First-principles data

MgCdHg2SeTe3 [Cm] was studied in PBEsol, where its G_VRH equals 12.60 GPa, its Young's modulus (Voigt–Reuss–Hill average) equals 34.31 GPa, its ω_max(Γ) of the simulation cell equals 266.3 cm-1, its E_mix (ref. MgCd3SeTe3 and MgHg3SeTe3, both Cm) equals -2.467 meV per atom, its isotropic Poisson ratio (VRH) equals 0.361 and its polycrystalline longitudinal sound velocity equals 3.019 km/s. Within SevenNet-l3i5 (machine-learned potential), Lu1 O2 Sc1 Y6 [Fm-3m, no. 225] is found to have a G_VRH of 29.07 GPa, a Young's modulus (Voigt–Reuss–Hill average) of 77.17 GPa, an E_mix (ref. Y3ScO and Y3LuO, both Pm-3m) of -0.194 meV per atom, an isotropic Poisson ratio (VRH) of 0.327, a polycrystalline longitudinal sound velocity of 4.454 km/s and a polycrystalline transverse sound velocity of 2.256 km/s. Within PBEsol, ScInN2 [C2/m] is found to have a G_VRH of 115.0 GPa, a Young's modulus (Voigt–Reuss–Hill average) of 288.4 GPa, an isotropic Poisson ratio (VRH) of 0.253, a polycrystalline longitudinal sound velocity of 7.281 km/s and a polycrystalline transverse sound velocity of 4.186 km/s. Within PET-OMat-S (machine-learned potential), As2 In4 P1 Sb1 [R3m, no. 160] is found to have a G_VRH of 22.36 GPa, a Young's modulus (Voigt–Reuss–Hill average) of 57.60 GPa, a stiffness matrix element C11 of 78.02 GPa, a stiffness matrix element C12 of 29.34 GPa, a stiffness matrix element C13 of 26.73 GPa and a stiffness matrix element C33 of 86.39 GPa. N4 Ta1 V2 Zr1 [P2/m, no. 10] was studied in SevenNet-0 (machine-learned potential), where its G_VRH equals 36.04 GPa, its Young's modulus (Voigt–Reuss–Hill average) equals 103.3 GPa, its isotropic Poisson ratio (VRH) equals 0.433, its polycrystalline longitudinal sound velocity equals 5.899 km/s, its polycrystalline transverse sound velocity equals 2.021 km/s and its Debye temperature from elastic constants equals 316.3 K. Within PBEsol, strontium nitride fluoride (Sr2NF) [R-3m, no. 166] is found to have a G_VRH of 36.31 GPa, a Young's modulus (Voigt–Reuss–Hill average) of 90.75 GPa, a stiffness matrix element C11 of 128.4 GPa, a stiffness matrix element C12 of 36.16 GPa and a stiffness matrix element C13 of 33.62 GPa. gamma-cuprous bromide [F-43m, no. 216] was studied in PBEsol, where its G_VRH equals 12.30 GPa, its Young's modulus (Voigt–Reuss–Hill average) equals 34.30 GPa, its stiffness matrix element C11 equals 63.06 GPa, its stiffness matrix element C12 equals 49.85 GPa, its stiffness matrix element C44 equals 18.62 GPa and its isotropic Poisson ratio (VRH) equals 0.395. In experiments on it, the C11 is 43.5 GPa, the C12 is 34.9 GPa and the C44 is 14.7 GPa. Cd5 Se2 Te4 Zn1 [P3m1, no. 156] was studied in PBEsol, where its G_VRH equals 15.12 GPa, its Young's modulus (Voigt–Reuss–Hill average) equals 40.80 GPa, its stiffness matrix element C11 equals 65.66 GPa, its stiffness matrix element C12 equals 36.48 GPa and its stiffness matrix element C13 equals 30.92 GPa. MgZn2F6 [P-31m] was studied in SevenNet-l3i5+D3(BJ) (machine-learned potential), where its G_VRH equals 39.78 GPa, its Young's modulus (Voigt–Reuss–Hill average) equals 104.6 GPa, its stiffness matrix element C11 equals 154.7 GPa, its stiffness matrix element C12 equals 79.48 GPa, its stiffness matrix element C13 equals 72.60 GPa and its stiffness matrix element C33 equals 107.3 GPa. TaCu5 [P-62m] was studied in EAM (force field), where its G_VRH equals 51.01 GPa, its Young's modulus (Voigt–Reuss–Hill average) equals 135.8 GPa, its stiffness matrix element C11 equals 200.0 GPa, its stiffness matrix element C12 equals 108.3 GPa, its stiffness matrix element C13 equals 81.56 GPa and its stiffness matrix element C33 equals 264.8 GPa. Al1 Cd1 Sb1 Se1 [R3m, no. 160] was studied in PET-OMAD-S (machine-learned potential), where its G_VRH equals 20.67 GPa, its Young's modulus (Voigt–Reuss–Hill average) equals 54.49 GPa, its stiffness matrix element C11 equals 82.01 GPa, its stiffness matrix element C12 equals 34.94 GPa, its stiffness matrix element C13 equals 31.46 GPa and its stiffness matrix element C33 equals 89.70 GPa. Within LDA, Ag1 S6 Sb3 [C2/m, no. 12] is found to have a G_VRH of 18.69 GPa, a Young's modulus (Voigt–Reuss–Hill average) of 50.32 GPa, an isotropic Poisson ratio (VRH) of 0.346, a polycrystalline longitudinal sound velocity of 3.920 km/s, a polycrystalline transverse sound velocity of 1.902 km/s and a Debye temperature from elastic constants of 229.3 K. Within PET-OMAD-S (machine-learned potential), Li1 Pt1 Sn1 Zn1 [F-43m, no. 216] is found to have a G_VRH of 23.50 GPa, a Young's modulus (Voigt–Reuss–Hill average) of 65.65 GPa, a stiffness matrix element C11 of 112.0 GPa, a stiffness matrix element C12 of 103.2 GPa, a stiffness matrix element C44 of 58.86 GPa and an isotropic Poisson ratio (VRH) of 0.397. K2CdFCl3 [Immm] was studied in SevenNet-l3i5 (machine-learned potential), where its G_VRH equals 10.51 GPa, its Young's modulus (Voigt–Reuss–Hill average) equals 27.60 GPa, its ω_max(Γ) of the simulation cell equals 359.9 cm-1, its isotropic Poisson ratio (VRH) equals 0.313, its polycrystalline longitudinal sound velocity equals 3.758 km/s and its polycrystalline transverse sound velocity equals 1.961 km/s. Within PET-OMAD-S (machine-learned potential), As2 Ba4 Br1 H1 [R-3m, no. 166] is found to have a G_VRH of 13.72 GPa, a Young's modulus (Voigt–Reuss–Hill average) of 34.35 GPa, a stiffness matrix element C11 of 43.86 GPa, a stiffness matrix element C12 of 16.87 GPa, a stiffness matrix element C13 of 15.59 GPa and a stiffness matrix element C33 of 28.76 GPa. Ba1 Si1 Sr1 [F-43m, no. 216] was studied in vdW-DF2, where its G_VRH equals 11.94 GPa, its Young's modulus (Voigt–Reuss–Hill average) equals 30.68 GPa, its stiffness matrix element C11 equals 52.29 GPa, its stiffness matrix element C12 equals 9.38 GPa and its stiffness matrix element C44 equals 7.90 GPa.